Computed values

| compound | space group | theory | remark | mixing energy relative to Ni₅In₃ and Ni₅Sn₃ in the Cmmm structure [meV/atom] |
|---|---|---|---|---|
| Ni₅In₂Sn | Cmmm | r²SCAN | - | -8.237 |
| Ni₁₀InSn₅ | Immm | r²SCAN | doubtful: the cell and its end members may not have kept one structure | -3.012 |